Simulation summary

* tetragonal InVBr2F (P4/mmm): r2SCAN+U shifted to the HSE06 gap refractive index perpendicular to the c axis at 589 nm 2.39, index of refraction for c-polarized light (589 nm) 2.44
* hexagonal Fr2NaBi (P63/mmc): r2SCAN+rVV10 calculated bandgap energy 0.15 eV
* RbSrCeCl6 (P-31c): r2SCAN+U saturation magnetisation μ_0M_s 0.035 T
* orthorhombic La2YCo (Pnma): r2SCAN meta-GGA max. atomic-sphere spin moment ms 0.77 μ_B, avg. spin splitting (VBM − 1 eV to VBM) 0.036 eV, average spin splitting in the lowest 1 eV of unoccupied states 0.035 eV, maximal spin polarization P of the charge current 21 %, relative energy of the lowest-lying non-altermagnetic spin structure (lowest altermagnet taken as zero) 2.5 meV per magnetic atom
* Se2O3F2 (P-1): r2SCAN+rVV10 ΔEf -1.14 eV/atom
* tetragonal TiGaAl (I41/amd): r2SCAN meta-GGA 3d-projected local density of states at the Fermi level per eV per titanium atom 0.65, 4s-projected local density of states at the Fermi level per eV per gallium atom 0.006, 4p-projected local density of states at the Fermi level per eV per gallium atom 0.077, 3p-projected local density of states at the Fermi level per eV per aluminum atom 0.087
* rhombohedral TlLuS2 (R-3m): r2SCAN meta-GGA second-order elastic constant C11 98.9 GPa, second-order elastic constant C12 26.3 GPa, second-order elastic constant C13 31.3 GPa, second-order elastic constant C33 96.2 GPa, second-order elastic constant C44 28.7 GPa, second-order elastic constant C14 10.2 GPa
* Y2Ru2In (P4/mbm): r2SCAN meta-GGA average interband ε₂ between 800 and 2500 nm 34
* orthorhombic Sc6PdCu5 (Cmmm): r2SCAN meta-GGA mean Sc Bader volume 11.5 Å3, mean Pd Bader volume 26.2 Å3, mean Cu Bader volume 22.1 Å3
* orthorhombic YBiPdSe3 (Cmcm): r2SCAN+rVV10 density of states at the Fermi level with spin-orbit coupling 0.08 per eV per atom
* tetragonal SrIn2Ga2 (I4/mmm): r2SCAN meta-GGA volume 24.7 A^3/atom
* orthorhombic Y3Pd2Zn9 (Immm): r2SCAN meta-GGA colour parameter L* 83, color coordinate a* 4, b* (CIELAB color) 7, colour coordinate C* (CIELAB) 8
* xilingolite (Pb3Bi2S6): r2SCAN+rVV10 6s orbital population per Pb atom (occupied states) 1.9, lead 6s band centre (filled states only, valence band top at zero) -7.07 eV, 6p orbital population per Pb atom (occupied states) 1.5, 6s orbital population per Bi atom (occupied states) 2.0, bismuth 6s band centre (filled states only, valence band top at zero) -10.27 eV, 6p orbital population per Bi atom (occupied states) 2.2
* monoclinic Nb2IrSe6 (C2/m): r2SCAN+rVV10 average interband ε₂ between 800 and 2500 nm 4.6
* orthorhombic SrIn3Sn (Cmcm): r2SCAN meta-GGA average Bader charge of Sr 1.44 e, average Bader charge of In -0.27 e, average Bader charge of Sn -0.63 e
* V4ReRu (P4/mmm): r2SCAN meta-GGA DOS at EF 0.55 per eV per atom
* orthorhombic TiNb5Mn6 (Immm): r2SCAN meta-GGA average Bader charge of Ti 1.27 e, average Bader charge of Nb 0.69 e, average Bader charge of Mn -0.79 e
* TaNbPd2B2 (Amm2): r2SCAN meta-GGA optical reflectivity R at 450 nm 52 %, optical reflectivity R at 550 nm 55 %, optical reflectivity R at 633 nm 54 %, optical reflectivity R at 650 nm 54 %
* Ra2ScUO6 (Fm-3m): r2SCAN+U ΔEf -3.55 eV/atom
* rhombohedral TlMnSe2 (R-3m): r2SCAN meta-GGA abs. cross section per particle volume (small sphere in water, 400–700 nm) 15 μm²/μm³, abs. cross section per particle volume (small sphere in water, 700–1350 nm) 14 μm²/μm³
* cubic In3Te4 (P-43m): r2SCAN+rVV10 abs. cross section per particle volume (small sphere in water, 400–700 nm) 5.8 μm²/μm³, abs. cross section per particle volume (small sphere in water, 700–1350 nm) 8.3 μm²/μm³
* hexagonal ScMgZn2 (P63/mmc): r2SCAN meta-GGA 3d-projected local density of states at the Fermi level per eV per scandium atom 0.77, 3d-projected local density of states at the Fermi level per eV per zinc atom 0.008
* triclinic Ni3Ir2Zn (P-1): r2SCAN meta-GGA size of the spin moment per iridium atom with spin-orbit interaction included 0.37 μ_B, net spin moment μS from a spin-orbit calculation 2.38 μB per formula unit
* AgPtTe4 (C2/m): r2SCAN+rVV10 ΔEf -0.20 eV/atom